Computed values

At the r2SCAN level, YZn$_{4}$Ge$_{2}$ (C2/m) shows a volume per atom of 18.0 Å^3/atom.

According to r2SCAN, U3N5 (P21/c) has a volume per atom of 14.4 Å^3/atom.